DFT results

1. transition state of the gas-phase protolysis MnCp2 + PH3 → Mn(PH2)Cp + CpH, sextet path: ωB97X-D3(BJ) r_Mn–C (breaking bond) 2.55 Å, Mn–C Mayer BO (bond being broken) 0.57, r_H–P (breaking bond) 1.76 Å, H–P Mayer BO (bond being broken) 0.43, d(Mn–P) of the forming bond 2.43 Å, MBO(Mn···P) for the bond being formed 0.74
2. gas-phase protolysis MnCp2 + HBr → MnCpBr + CpH: ωB97X-D3(BJ) (remark: a ground state's spin is unsure) Mn–C bond distance (reacting bond, first reactant) 2.39 Å, Mayer bond index for the Mn-C bond that reacts in the first reactant 1.41, Mn Hirshfeld charge (first reactant) 0.37 e